First-principles data

GLLB-SC run on Sn2ZrTiO6 [Pmm2], +3% strain along the [010] axis, no transverse cell relaxation finished: calculated smallest direct gap = 3.013 eV